Simulation summary

According to MVS, the (11-20) surface of La2CoSi (space group R3m) (4.0 Å film) has a calculated E$_g$ of 0.0 eV.
According to GGA-PBEsol, ZnW2Cu12 (space group C2/m) has a calculated E$_g$ of 0.0 eV.